Q: What does transition-state theory on HSE06-D3(BJ)//r2SCAN+rVV10 give for the reaction O-H* + Hf(MeCp)2Me(OMe) → O-Hf(MeCp)2Me* + MeOH (Hf(MeCp)2Me(OMe) = methoxo(methyl)bis(methylcyclopentadienyl)hafnium) at a full inhibitor layer of acetic acid (bound by AcOH + OH* → C2H3O2* + H2O; 3.4 per nm²), less one molecule per cell, on amorphous SiO2 with 4.1 OH per nm² (1.45 nm² cell, gas at 10 Pa) (remark: not checked against measurements; one patch of a glass that a learned potential made; the slab has a lower form; with estimated vibrations)?
A: The log10(net TOF / s⁻¹) at 150 °C, without competing reactions is -2.2, the log10(net TOF / s⁻¹) at 250 °C, without competing reactions is -2.5 and the log10(net TOF / s⁻¹) at 350 °C, without competing reactions is -2.8.